ordered Sn0.75Ge0.25O2 (Cmmm), neutral missing oxygen atom (site 1 of 3), 48-atom supercell, elemental reference states | MACE-MPA-0 (machine-learned potential) | formation energy: 4.37 eV